Calculated properties

When a Zn atom (bonded to 4 O; 3.70 Å from the defect) at an O vacancy (charge 0; the missing O was bonded to 1 In, 1 Ga and 2 Zn; nearest metals Zn at 1.8 Å, Ga at 1.9 Å, In at 2.0 Å, Zn at 2.5 Å and Zn at 3.7 Å) in amorphous InGaZnO4 quenched at 270 K/ps is calculated with r2SCAN (remark: not checked against measurements; a learned potential made the glass; with the core hole its sign may differ), the Zn 1s binding energy shift without final-state effects, relative to the Zn average in the defect-free film is -0.30 eV and the initial-state contribution to the Zn 1s binding energy shift, referenced to the same atom with no defect present is 0.03 eV.